{"compound": "Na4VO4", "space_group": "P-1", "method": "r2SCAN+U", "electron band mass [m_e]": 0.81}
{"compound": "Rb2MgVF6", "space_group": "Fm-3m", "method": "r2SCAN+U", "electron band mass [m_e]": 0.48}
{"compound": "InCr3Te3", "space_group": "P63/m, no. 176", "method": "DFT-r2SCAN", "electron band mass [m_e]": 0.49}
{"compound": "NaRaBS3", "space_group": "C2/m, no. 12", "method": "DFT-r2SCAN", "electron band mass [m_e]": 1.40}
{"compound": "Bi2FeF8", "space_group": "C2/m, no. 12", "method": "r2SCAN+U+rVV10", "electron band mass [m_e]": 0.79}
{"compound": "C15H10BBrF2N2", "space_group": "P-1, no. 2", "method": "r2SCAN+rVV10", "electron band mass [m_e]": 3.90}
{"compound": "Fe4GeO8", "space_group": "C2/m, no. 12", "method": "r2SCAN+U", "electron band mass [m_e]": 14.00}
{"compound": "SbP2O6F2", "space_group": "P-3, no. 147", "method": "r2SCAN+rVV10", "electron band mass [m_e]": 7.70}
{"compound": "vacancy-ordered double perovskite K2PdCl6", "space_group": "Fm-3m, no. 225", "method": "DFT-r2SCAN", "electron band mass [m_e]": 0.72}
{"compound": "MnIn2GaO6", "space_group": "P1", "method": "r2SCAN+U", "electron band mass [m_e]": 13.00}
{"compound": "Cs3Tl2InCl6", "space_group": "C2/m, no. 12", "method": "r2SCAN+rVV10", "electron band mass [m_e]": 0.52}
{"compound": "LiSrIrH6", "space_group": "F-43m, no. 216", "method": "DFT-r2SCAN", "electron band mass [m_e]": 0.53}
{"compound": "FeOF", "space_group": "P42/m, no. 84", "method": "r2SCAN+U", "electron band mass [m_e]": 21.00}
{"compound": "Cs2ZrI5Br", "space_group": "I4mm, no. 107", "method": "r2SCAN+rVV10", "electron band mass [m_e]": 1.30}
{"compound": "Cd2Ti3O8", "space_group": "C2/m, no. 12", "method": "DFT-r2SCAN", "electron band mass [m_e]": 1.80}
{"compound": "Ba4MnN4", "space_group": "P-1, no. 2", "method": "DFT-r2SCAN", "electron band mass [m_e]": 0.92}